Q: What does r2SCAN+rVV10 give for bismuth tellurium iodide (BiTeI) (space group P3m1)?
A: The volume is 38.4 Å³ per atom.